Computed values

With r2SCAN on HSE06 geometries, we obtain for Os replacing Zr in monoclinic ZrO2 (charge 0, spin 1, about C1 symmetry, nucleus: O with 1 Os at 2.04 Å and 2 Zr at 2.11 to 2.18 Å, 2.04 Å from the atom with the most spin) a quadrupole coupling eQVzz/h of ¹⁷O of -4.49 MHz and a net spin on the atom (in its Voronoi cell) of 0.065 electrons.
With r²SCAN, we obtain for an O atom (bonded to 3 In; 2.44 Å from the defect) at interstitial H (charge -1; as a hydroxyl; nearest metals In at 2.6 Å, In at 2.6 Å, In at 2.8 Å, In at 2.9 Å and In at 3.3 Å) in amorphous ternary oxide containing indium and gallium in a mole ratio of 2 to 1 (remark: not checked against measurements; a learned potential made the glass; metals trap two of the electrons, and in HSE06 such forms are almost never as stable as charge +1; without the cell's charged background, about 0.2 eV higher per unit of positive charge; with the core hole its sign may differ) an initial-state O 1s binding-energy shift (relative to its element's mean in the defect-free film) of -0.26 eV and an initial-state O 1s binding-energy shift (relative to the same atom without the defect) of -0.04 eV.